Computed values

Task: estimate the r2SCAN ΔSCF on r2SCAN+rVV10 geometries result for a surface Hf atom (bonded to 6 O, and to O of the adsorbate; 1.9 Å below the adsorbate-free surface's top heavy atom) beside intact adsorbed N2O on hydroxylated m-HfO2(-111) with terminal and bridging OH coverages of 2.3 and 2.3 nm⁻² (0.76 nm⁻² coverage) (remark: its lab check passed, but had no case like this; its calibration, in a metal, may not carry over; less sure for a transition metal in a compound).
Answer: Hf 4f7/2 binding energy (referenced to the vacuum level of the adsorbate-free surface, calibrated to one measured line) 21.54 eV